First-principles data

r2SCAN gives fcc Rh(100) surface with one Si adatom per surface cell (A = 116 Å² per surface cell) a mean Rh-Si bond length between added atoms and substrate of 2.45 Å.